{"compound": "YMn3Ga4O12", "space_group": "Im-3", "method": "PBEsol", "remark": "not the ground state", "highest zone-centre vibration of the computed cell [cm⁻¹]": 644.8, "largest spin moment on one atom [μB]": 3.324, "Poisson's ratio (Hill average)": 0.298, "longitudinal speed of sound in a polycrystal [km/s]": 7.530, "transverse speed of sound in a polycrystal [km/s]": 4.036, "elastic Debye temperature [K]": 624.7}
{"compound": "TaNb2Mo2W6", "space_group": "Cm", "method": "MACE-MPA-0 (machine-learned potential)", "highest zone-centre vibration of the computed cell [cm⁻¹]": 258.2, "energy of mixing from TaNb2W8 and TaNb2Mo8 in the C2/m structure [meV/atom]": -4.221}
{"compound": "V4Co3Os", "space_group": "Im-3m", "method": "MACE-MPA-0 (machine-learned potential)", "highest zone-centre vibration of the computed cell [cm⁻¹]": 255.6, "energy of mixing from VCo and VOs in the Pm-3m structure [meV/atom]": -11.34}
{"compound": "LiAgUF8", "space_group": "I-4m2", "method": "PBEsol", "highest zone-centre vibration of the computed cell [cm⁻¹]": 535.3}